Simulation summary

SrAu4ZnIn, (100)-cut slab, about 7 Å thick, with Pt for the outermost Au
functional: GGA-PBEsol
electronic density of states near the Fermi level (within about 0.2 eV): 0.481 states/eV per atom

Ta3W3Mo(11-20) surface (space group R3m), 6.8 Å film
functional: r²SCAN
electronic density of states near the Fermi level (within about 0.2 eV): 0.851 states/eV per atom

Al12Si (space group Im-3), (001) surface, 3.8 Å film
functional: GGA-PBEsol
remark: doubtful
electronic density of states near the Fermi level (within about 0.2 eV): 0.743 states/eV per atom

ZrIn2(001) surface (space group I4_1/amd), 6.8 Å film
functional: r2SCAN+SOC
remark: doubtful
electronic density of states near the Fermi level (within about 0.2 eV): 0.473 states/eV per atom

TaWMo2(010) surface (space group Immm), 6.7 Å film
functional: r²SCAN
electronic density of states near the Fermi level (within about 0.2 eV): 0.994 states/eV per atom

ZrTaIr2(110) surface (space group P4/mmm), 10.5 Å film
functional: HSE
electronic density of states near the Fermi level (within about 0.2 eV): 0.742 states/eV per atom

VRuAg2(101) surface (space group P4/nmm), 8.6 Å film
functional: r²SCAN
electronic density of states near the Fermi level (within about 0.2 eV): 0.453 states/eV per atom

YIr2P2 (space group P4/nmm), (100) surface, 6.1 Å film
functional: GGA-PBEsol
electronic density of states near the Fermi level (within about 0.2 eV): 0.577 states/eV per atom

La5NS4 (space group R-3m)
functional: r²SCAN
electronic density of states near the Fermi level (within about 0.2 eV): 0.476 states/eV per atom

tetragonal GeP(110) surface (space group I4mm), 12.5 Å film
functional: GGA-PBEsol
electronic density of states near the Fermi level (within about 0.2 eV): 0.344 states/eV per atom

BaIr2Sn2(100) surface (space group P4/nmm), 4.5 Å film
functional: HSE
electronic density of states near the Fermi level (within about 0.2 eV): 0.387 states/eV per atom

Zr5TaZn4(110) surface (space group P4/mmm), 7.1 Å film
functional: HISS
electronic density of states near the Fermi level (within about 0.2 eV): 0.816 states/eV per atom

Mn3Co4Ga(100) surface (space group I4/mmm), 6.0 Å film
functional: r²SCAN
electronic density of states near the Fermi level (within about 0.2 eV): 0.574 states/eV per atom
spin polarization near E_F: -15.07 %
maximum spin magnetic moment on a single atom: 3.615 μB

NbFeSe2 (space group P2_1/c), two-dimensional crystal, 2 layers
functional: rVV10
electronic density of states near the Fermi level (within about 0.2 eV): 0.508 states/eV per atom
spin polarization near E_F: -3.94 %
maximum spin magnetic moment on a single atom: 2.035 μB

Mg3TiRh4(11-20) surface (space group R-3m), 4.3 Å film
functional: GGA-PBEsol
electronic density of states near the Fermi level (within about 0.2 eV): 0.757 states/eV per atom

ScHfTe4 (space group P2/m)
functional: HSE12
electronic density of states near the Fermi level (within about 0.2 eV): 0.288 states/eV per atom

BaPdGa, (110)-cut slab, about 10 Å thick (on the ordered crystal's own axes)
functional: GGA-PBEsol
electronic density of states near the Fermi level (within about 0.2 eV): 0.644 states/eV per atom

ordered Mg2In2.5Ga0.5(100) surface (space group P-1), 10.2 Å film
functional: MS-PBEl
electronic density of states near the Fermi level (within about 0.2 eV): 0.459 states/eV per atom

Y5Pd4In(110) surface (space group P4/mmm), 9.9 Å film
functional: HSE12s
remark: doubtful
electronic density of states near the Fermi level (within about 0.2 eV): 0.613 states/eV per atom

NiCu3 (space group Pmmn)
functional: r²SCAN
electronic density of states near the Fermi level (within about 0.2 eV): 0.424 states/eV per atom

δ-TiH2(111) surface (space group Fm-3m), 10.1 Å film
functional: DFT-LDA
remark: doubtful: the average over energy may be far from the value at the Fermi level itself, and can even change the other way
electronic density of states near the Fermi level (within about 0.2 eV): 0.741 states/eV per atom

LiYbO2, (001)-cut slab, about 7 Å thick, with Er for the outermost Yb
functional: GGA-PBEsol
electronic density of states near the Fermi level (within about 0.2 eV): 0.887 states/eV per atom
spin polarization near E_F: -99.89 %
maximum spin magnetic moment on a single atom: 2.866 μB

ScTiCo2(110) surface (space group P4/mmm), 4.2 Å film
functional: r²SCAN
remark: doubtful
electronic density of states near the Fermi level (within about 0.2 eV): 0.757 states/eV per atom
spin polarization near E_F: -21.81 %
maximum spin magnetic moment on a single atom: 1.294 μB

Ca3AgGa3Sn2(10-10) surface (space group P-62m), 6.3 Å film
functional: r²SCAN
remark: doubtful
electronic density of states near the Fermi level (within about 0.2 eV): 0.682 states/eV per atom

TiTaSb(001) surface (space group I4/mmm), 7.1 Å film
functional: HSE
electronic density of states near the Fermi level (within about 0.2 eV): 0.444 states/eV per atom

Ta2Ni3(100) surface (space group P4/nmm), 9.4 Å film
functional: r2SCAN+SOC
electronic density of states near the Fermi level (within about 0.2 eV): 0.771 states/eV per atom

NbAu2(001) surface (space group Cmcm), 12.0 Å film
functional: SOGGA
electronic density of states near the Fermi level (within about 0.2 eV): 0.567 states/eV per atom

TaCrAlC (space group P-6m2)
functional: HSE
electronic density of states near the Fermi level (within about 0.2 eV): 0.302 states/eV per atom
spin polarization near E_F: 45.35 %
maximum spin magnetic moment on a single atom: 2.254 μB

TaRu5Si4(110) surface (space group P4/mmm), 4.1 Å film
functional: r2SCAN+D3(BJ)-ATM+SOC
electronic density of states near the Fermi level (within about 0.2 eV): 0.788 states/eV per atom

TaNiGa(10-10) surface (space group P-62m), 10.9 Å film
functional: GGA-PBEsol
electronic density of states near the Fermi level (within about 0.2 eV): 0.798 states/eV per atom

PtPdTe4(110) surface (space group C2/m), 7.9 Å film
functional: HISS
electronic density of states near the Fermi level (within about 0.2 eV): 0.259 states/eV per atom

TaNb2W3 (space group P4/mmm), (110) surface, 6.8 Å film
functional: optPBE-vdW
electronic density of states near the Fermi level (within about 0.2 eV): 0.979 states/eV per atom